{"formula": "tungsten telluride (WTe2)", "case": "2D sheet, uniaxial Δa/a_0 = +3% at fixed transverse dimensions, with a the shortest lattice vector", "xc": "HSE06@PBE", "E_vac − E_VBM [eV]": 4.81}